[ωB97M-V//r2SCAN+rVV10] bare bixbyite Y2O3(111), reaction YCl3(PMe3)2* + 3 H* (on O) → Y vacancy holding 3 H + YCl3(PMe3)2(g) at a top Y atom (originally bonded to 5 O), 1.94 nm² cell (remark: not checked against measurements; a state may be metastable): desorption energy of the etching product = 6.70 eV
[ωB97M-V//r2SCAN+rVV10] β-ZrF4(100) with one added ZrF4 unit, reaction Zr(OH)3* + F* → ZrF(OH)3(g) at the added Zr atom (originally bonded to 6 F), 1.54 nm² cell (remark: not checked against measurements): desorption energy of the etching product = 3.05 eV
[ωB97M-V//r2SCAN+rVV10] LaCl₃ surface with (10-10) orientation, reaction La(OCH3)3* → La vacancy + La(OCH3)3(g) at a top La atom (originally bonded to 8 Cl), 1.96 nm² cell (remark: not checked against measurements; a state may be metastable): desorption energy of the etching product = 5.59 eV
[r2SCAN+rVV10] F-terminated m-HfO₂(-111) (18.3 F nm⁻²), reaction Hf(dmae)* + 3 F* → Hf vacancy + HfF3(dmae)(g) (dmae = 2-dimethylaminoethoxide) at a top Hf atom (originally bonded to 6 F; already out on the surface, 6.3 Å from its lattice site), in a rebuilt form of the surface, 1.31 nm² cell (remark: not checked against measurements; the surface has many rebuilt forms, and lower ones may exist; the surface is metastable, as it has a lower form): desorption energy of the etching product = 3.09 eV
[r2SCAN+rVV10] MnCl₂ surface with (10-14) orientation, reaction Mn(N2H4)* + 2 Cl* → Mn vacancy + MnCl2(N2H4)(g) at a top Mn atom (originally bonded to 5 Cl), 1.58 nm² cell (remark: not checked against measurements): desorption energy of the etching product = 2.80 eV
[r2SCAN+rVV10] five-coordinate site of GaF₃(01-12), reaction Ga(en)* + 3 F* → Ga vacancy + GaF3(en)(g) (en = ethylenediamine) at a top Ga atom (originally bonded to 5 F), 2.01 nm² cell (remark: not checked against measurements): desorption energy of the etching product = 6.11 eV
[ωB97M-V//r2SCAN+rVV10] fluorinated α-Al2O3(0001), with 15.3 F per nm², reaction Al(SCH3)* + 2 F* → Al vacancy + AlF2(SCH3)(g) at a top Al atom (originally bonded to 3 O and 3 F), 1.37 nm² cell (remark: not checked against measurements): desorption energy of the etching product = 3.82 eV
[rev-vdW-DF2//r2SCAN+rVV10] α-AlF₃(01-12) at its sixfold-coordinated site, reaction Al(NMe3)* + 3 F* → Al vacancy + AlF3(NMe3)(g) at a top Al atom (originally bonded to 6 F), 1.92 nm² cell (remark: not checked against measurements; a state may be metastable): desorption energy of the etching product = 4.39 eV
[RPBE//r2SCAN+rVV10] HfF₄ surface with (-111) orientation, reaction Hf(acac)2* + 2 F* → Hf vacancy + HfF2(acac)2(g) at a top Hf atom (originally bonded to 6 F), 1.78 nm² cell (remark: not checked against measurements): desorption energy of the etching product = 0.69 eV
[HSE06-D3(BJ)//r2SCAN+rVV10] chlorine-terminated m-HfO₂(-111) with a Cl surface density of 9.2 nm⁻², reaction Hf(CH3COO)2* + 2 Cl* → Hf vacancy + HfCl2(CH3COO)2(g) at a top Hf atom (originally bonded to 4 O and 3 Cl), 1.31 nm² cell (remark: not checked against measurements; includes the strain of a crowded layer; may include a rearrangement of the surface): desorption energy of the etching product = 3.08 eV
[r2SCAN+rVV10] CaF2(111), reaction CaI* + F* → Ca vacancy + CaFI(g) at a top Ca atom (originally bonded to 7 F), 1.52 nm² cell (remark: not checked against measurements): desorption energy of the etching product = 6.38 eV
[HSE06-D3(BJ)//r2SCAN+rVV10] clean MgO(100), reaction MgCl2(THF)2* + 2 H* (on O) → Mg vacancy holding 2 H + MgCl2(THF)2(g) at a top Mg atom (originally bonded to 5 O), 1.41 nm² cell (remark: not checked against measurements; a state may be metastable): desorption energy of the etching product = 2.90 eV